Computed values

Sn on a lattice site in bcc tungsten (1 in 54) was studied in PBEsol (remark: doubtful), where its substitution energy equals 1.21 eV.

Cd at the Ga position in Ba2 Ga6 Pd1 Pt1 in R3̄m, #166 (1 in 18) was studied in HSE06, where its substitution energy equals 0.36 eV.

Within vdW-DF2, S at the Te position (site 1 of 4) in Cd6 Hg1 Se3 Te4 in Imm2, #44 (1 in 8) (remark: doubtful: it includes the strain energy of another functional's geometry) is found to have a substitution energy of -0.54 eV.

In at the Sn position in ordered Sn₀.₁₂₅Si₀.₃₇₅Ge₀.₅ in Fmm2, #42 (1 in 4) was studied in MACE-MPA-0 (machine-learned potential), where its substitution energy equals 0.39 eV.

Within PET-OMat-S (machine-learned potential), As at the Bi position in Bi2 La2 P1 Sc2 in I4/mmm, #139 (1 in 10) is found to have a substitution energy of -0.32 eV.

Within SevenNet-0+D3(BJ) (machine-learned potential), Ge at the Ga position (site 3 of 4) in Ga3 P1 Sb2 in R3, #146 (1 in 24) is found to have a substitution energy of 0.54 eV.

Ge at the As position in Ag2 As1 S4 Zn1 in I4̄, #82 (1 in 4) was studied in r2SCAN (remark: doubtful: the cells may differ in a second way, such as a distortion that only some of them made, so their differences needn't come from the stated change), where its substitution energy equals -1.90 eV.

Si substituting for Ge in CuIrGeS4 in Imma (1 in 4) was studied in r2SCAN+rVV10, where its substitution energy equals -0.86 eV.